Calculated properties

Crystal & Space group & System & experiment & Functional & Remark & Result \\
\hline
TaMn7Ni8As8 & Pmm2 & - & - & r2SCAN & - & volume 14.9 Å³/atom \\
Tl3GaSb4 & P-43m & - & - & r2SCAN+rVV10 & - & shear modulus 20 GPa; Young's modulus 51 GPa \\
AgHgCl4 & P21/c & - & - & r2SCAN+rVV10 & - & magnetic moment 0.00 μB/atom \\
Sr3Mo2Al3 & Pmm2 & - & - & r2SCAN & the magnetic order is undecided & largest atomic moment 0.06 μB; magnetisation 0.01 T; size of the spin polarisation at Fermi level 2 % \\
CaMg3Cd2Bi4 & P2/m & - & - & r2SCAN+rVV10 & - & formation energy -0.37 eV/atom \\
Y3InN4 & Cmcm & - & - & r2SCAN & - & magnetic moment 0.00 μB/atom \\
Ta6Si & Cmmm & - & - & r2SCAN & - & magnetic moment 0.00 μB/atom \\
Co4Ni3Pd & Amm2 & - & - & r2SCAN & - & computed band gap 0.00 eV \\
Li3WO4(OH) & P1 & (110) surface & - & r2SCAN & - & surface energy 0.53 J/m2 \\
yttrium niobate & I41/amd & - & - & r2SCAN & - & shear modulus 44 GPa; Young's modulus 120 GPa \\
YCrNbO7 & P-1 & - & - & r2SCAN+rVV10 & - & density 4.55 g/cm³; energy above competing phases 48 meV/atom; cohesive energy 6.24 eV/atom \\
potassium cyanide & P1 & - & KCN (Fm-3m): density = 1520 kg/m³ (289 K) & r2SCAN & - & density 1.97 g/cm³; energy above competing phases 133 meV/atom; cohesive energy 4.78 eV/atom \\
ordered Na0.8Li0.2H & Immm & - & - & r2SCAN & - & bulk modulus 26 GPa \\
SrMnF6 & R-3 & - & SrMnF6 (BaGeF6 type, R-3m): density = 4.43 g/cm³ (powder, X-ray density) & r2SCAN+U & - & density 3.67 g/cm³; energy above competing phases 30 meV/atom \\
Li5BiO & P21/c & - & - & r2SCAN & - & density 3.55 g/cm³; energy above competing phases 77 meV/atom; cohesive energy 2.99 eV/atom \\
Ag2MgO2 & P-3m1 & - & - & r2SCAN & - & density 6.43 g/cm³; energy above competing phases 83 meV/atom; cohesive energy 3.82 eV/atom \\